Computed values

formula  symmetry  functional  result  experiment
rhombohedral strontia  #160  DFT-r2SCAN  ρ 5.01 g cm⁻³; signed distance to the hull of all other phases (positive above) 27 meV/atom; cohesive energy per atom 5.27 eV/atom  SrO (Fm-3m): cohesive energy = 240 kcal/mol; SrO (cubic, Fm-3m): density = 5.1 g/cm³ (298 K)
Ta9S  P4/nmm  r2SCAN+rVV10  magnetic moment 0.0 μB/atom  -